formula & space group & theory & remark & ΔE (vs. Fd-3m phase) [meV atom⁻¹] \\
\hline
tetragonal SnS2 (tin(IV) sulfide) & I-42d & LDA (VWN) & doubtful: it includes the strain energy of another functional's geometry & 131.1 \\
beta-quartz germania & P6_222 & r²SCAN+D3(BJ) & doubtful: it includes the strain energy of another functional's geometry & -88.99 \\
willemite-II silicon nitride & - & non-SCC DFTB (tight binding) & - & -708.5 \\
MoO2 & I41/amd & SCAN & doubtful: it includes the strain energy of another functional's geometry & -253.1 \\
rhombohedral LiIn & R-3m & rSCAN & doubtful: it includes the strain energy of another functional's geometry & 134.9 \\